## LaMnSb3 (space group Pbcm), elements: Mn and Sb
r²SCAN+rVV10 results
remark: another defect is cheaper
formation energy E_f of the most favorable Mn–Sb swap defect: 3.04 eV